Simulation summary

formula & system & method & remark & E_HOMO of the slab's top half (vs. vacuum level) [eV] & vacuum-referenced CBM projected on the upper half of the slab [eV] \\
\hline
mixed H/Cl-terminated Ge(110), made from the one-H-per-top-Ge-atom surface by replacing 2.2 H per nm² with Cl & lateral cell area of 1.36 nm² & HSE06//r2SCAN+rVV10 & r2SCAN+rVV10 missed its lab check on level shifts & -5.29 & -3.86 \\
initially bare α-Al2O3(1-102), after replacing 12.3 O per nm² by S & lateral cell area of 1.22 nm² & r2SCAN+rVV10 & a rebuilt layer, which a real surface needn't reach & -6.58 & -3.32 \\
anatase TiO₂(001) with 1.6 HF per nm² adsorbed on the clean surface & lateral cell area of 1.28 nm² & r2SCAN+rVV10 & a rebuilt layer, which a real surface needn't reach; the starting surface has a lower form & -7.86 & -5.29 \\
initially bare Si0.5Ge0.5(100), with buckled dimers (p(2×2)), after adsorbing 4.9 Cl per nm² & 1.23 nm² cell & r2SCAN+rVV10 & one random arrangement of the alloy; this method missed its lab check on level shifts & -6.06 & -5.44 \\